Computed values

Crystal, Symmetry, Functional, Average distance d_avg from Hf to the 7 nearest atoms [angstrom]
orthorhombic HfZrCSi, Pmc2₁, r2SCAN meta-GGA, 2.644
monoclinic ordered Hf₀.₅Ti₀.₅O₂, P2₁/m, GGA-PBE, 2.159
monoclinic ordered Hf₀.₂₅Zr₀.₇₅Si, Pm, DFT-LDA, 2.734